When rhombohedral CdTl₃Na₃Cl₈ (space group R-3m, rhombohedral) is calculated with r2SCAN+rVV10, the electrons per atom (filled shells, Tl 6s) is 1.9, the band centre from the valence band top (filled shells, Tl 6s) is -3.15 eV, the electrons per atom (filled shells, Tl 6p) is 0.8, the electrons per atom (filled shells, Cd 4d) is 10, the band centre from the valence band top (filled shells, Cd 4d) is -7.01 eV and the electrons per atom (filled shells, Cl 3p) is 5.6.
We ran r²SCAN on tetragonal ordered TiIn₀.₈Al₀.₂ (space group P4/mmm, tetragonal) and found that its nearest neighbours (Ti–Al) is 2.81 Å, its nearest neighbours (In–In) is 2.94 Å and its nearest neighbours (Ti–Ti) is 2.94 Å.
We ran r2SCAN+U+rVV10 on triclinic Co₂TlNaCl₈ (space group P-1, triclinic) and found that its formation energy is -1.0 eV/atom.
When Ti4Mn3Co (space group P4/mmm) is calculated with r²SCAN, the resistivity times mean free path along worst axis is 28.6 ×10⁻¹⁶ Ω m² and the spin polarisation of current is -34 %.
When Pd2Pt9Sb (space group P4/mmm) is calculated with r²SCAN, the bulk modulus is 234 GPa.
We ran r²SCAN on trigonal RuTlTeO₆ (space group P312, trigonal) and found that its nearest neighbours (Te–O) is 1.95 Å, its nearest neighbours (Ru–O) is 1.96 Å and its nearest neighbours (Tl–O) is 2.82 Å.
When Zr6RhIn (space group R-3) is calculated with r²SCAN, the interband ε2 (3 eV) is 14 and the interband ε2 (5 eV) is 8.6.
We ran r²SCAN on tetragonal Al₅CrLa (space group P4/mmm, tetragonal) and found that its nearest neighbours (Cr–Al) is 2.61 Å, its nearest neighbours (Al–Al) is 2.72 Å and its nearest neighbours (La–Al) is 3.13 Å.
When tetragonal AgRh₅Y₂Ge₂ (space group P4/mbm, tetragonal) is calculated with r²SCAN, the interband ε2 (0.5 eV) is 47, the interband ε2 (0.75 eV) is 35, the interband ε2 (1 eV) is 31, the interband ε2 (1.25 eV) is 26, the interband ε2 (1.5 eV) is 30 and the interband ε2 (2 eV) is 24.
We ran r²SCAN on tetragonal Ca₅Ge₂As (space group I4/mcm, tetragonal) and found that its mean Bader charge (Ca) is 1.31 e, its mean Bader charge (Ge) is -1.96 e and its mean Bader charge (As) is -2.23 e.
When orthorhombic Zn₄Ag₄Y₃ (space group Immm, orthorhombic) is calculated with r²SCAN, the absorption of a small sphere in water (400 to 700 nm) is 38 μm²/μm³ and the absorption of a small sphere in water (700 to 1350 nm) is 4.0 μm²/μm³.
When orthorhombic Sn₅Au₆Pr₃ (space group Pmmn, orthorhombic) is calculated with r²SCAN, the volume is 23 Å³/atom.